Computed values

Ge5 Se1 Te4 (I4/mmm, no. 139), (1110) facet, terminated by GeTe (out of Ge5 Se1 Te4) over Ge2TeSe (out of Ge5 Se1 Te4), Ge4Te3Se (out of Ge5 Se1 Te4) and Ge5 Se1 Te4 and, on the other side, terminated by GeTe (out of Ge5 Se1 Te4) over Ge3Te3 (out of Ge5 Se1 Te4), Ge4Te3Se (out of Ge5 Se1 Te4) and Ge5 Se1 Te4 by r²SCAN+rVV10 -> surface energy averaged over both terminations 0.51 J m-2, mean tensile surface stress τ (in-plane average) 0.3 N/m
orthoenstatite MgSiO3, O vacancy (VO), 8c (0.17, 0.2, 0.72) by HSE06 (remark: further charges may be stable) -> charge-state transition level (+2/0) referenced to the VBM 3.37 eV, charge-state transition level (+2/0) under the CBM 3.39 eV
Be1 Cd4 Se5 (I-4, no. 82), Cd antisite on the Se site (CdSe), 8g site at (0.09, 0.82, 0.78), under growth conditions most favorable to the defect by r²SCAN+rVV10 with HSE06 band edges -> ΔHf (EF = E_VBM + Eg/2) 1.59 eV
NaPb2IO6 (P21/c), (001) surface, ending in Pb over O by r²SCAN -> surface energy per unit area 0.59 J m-2
C8H7NdO9 (P-1, no. 2), (011) facet, terminated by H over a half layer of H and O by r²SCAN+rVV10 -> surface energy per unit area 0.57 J m-2
Co3 Mn1 (P-6m2, no. 187), (0001) facet, terminated by Co over Mn and, on the other side, terminated by Co over Co and Mn by r²SCAN -> surface energy averaged over both terminations 2.10 J m-2, mean tensile surface stress τ (in-plane average) 2.1 N/m
Zn(NH3)CO3 (Pna2_1, no. 33), O interstitial (O_{i}) by DD-RSH-CAM -> charge-state transition level (−1/−2) referenced to the VBM 5.49 eV, charge-state transition level (−1/−2) under the CBM 3.43 eV
monoclinic ZrO2, interstitial F atom next to a substitutional N impurity at the O site (F_{i}–N_{O}) by HSE06 (remark: N_O–F_i can rearrange into a lower defect; shallow levels aren't counted) -> minimum stable charge -2 e